First-principles data

vacuum-separated HfO2 (101) slab containing 7 cation layers and constructed from the monoclinic structure (space group P21/c), no adsorbates by r²SCAN+rVV10 (remark: not checked against measurements; the k-mesh can miss a band edge) → ionisation energy (mean of both faces) 6.51 eV, average electron affinity (EA) of the top and bottom surfaces 1.79 eV, calculated Eg (counting any surface states) 4.73 eV
a free-standing (101) film of 8 cation layers cut from polar orthorhombic (Pca21) ZrO2, polar axis c, at -3% biaxial strain, with 1 × (OH⁻ added on the positive face and H⁺ added on the negative face) per 35 Å² cell by r²SCAN+rVV10 (remark: the same calculation in HSE06 missed its lab check; sensitive to the arrangement of H; the k-mesh can miss a band edge) → ionization energy from the bulk VBM at the positive polar surface 6.33 eV, ionisation energy from the bulk band edge (polarisation's negative face) 6.40 eV
a free-standing (010) film of 4 cation layers cut from polar orthorhombic (Pca21) Hf0.5Zr0.5O2, polar axis c, Hf and Zr in alternate planes, with 2 H2O taken up on each face per 27 Å² cell by HSE06 on r²SCAN+rVV10 geometries (remark: not checked against measurements; sensitive to the arrangement of H; the k-mesh can miss a band edge) → ionisation energy (mean of both faces) 7.87 eV, average electron affinity (EA) of the top and bottom surfaces 2.05 eV, calculated Eg (counting any surface states) 5.81 eV